formula, symmetry, system, method, remark, result, experimental value
ScB7N8, #35, -, rev-vdW-DF2, -, density ρ 2.687 g/cm^3; ⟨dNN⟩ 1.487 Å; cell parameter a 5.333 Å; lattice parameter b 11.85 Å; c-axis length 4.550 Å; mean bond length between the Sc site and its 3 nearest neighbours 1.857 Å, -
LuAgZnP2, P3m1, +2% uniaxial strain along [0001], HSE06@PBE, -, computed band gap 1.1 eV, -
TlNaI2, #123, -, LDA, -, lowest q = 0 optical phonon frequency ν_opt (minus sign if imaginary) 30.02 1/cm, -
Ga5NP3As, Imm2, -, PET-OMat-S (machine-learned potential), without LO-TO splitting, highest optical phonon frequency at Γ 449 1/cm, -
BiInSb4Te9, -, "freestanding sheet, biaxial in-plane strain ε = -1.6%", PBEsol, -, electron band mass 0.45 mₑ, -
Sr2NbInO6, Fm-3m, -, PBE, -, density ρ 5.666 g/cm^3; ⟨dNN⟩ 2.186 Å; cell parameter a 8.250 Å; mean bond length between the In site and its 6 nearest neighbours 2.142 Å, -
TiRu, #129, with the lattice vectors of TiCu, PBE, -, computed band gap 0.0 eV, "unstrained TiRu (B2, Pm-3m): band gap 0 eV (a metal, no gap)"
RuSi2, #225, -, PBE, without LO-TO splitting, highest optical phonon frequency at Γ 246 1/cm, -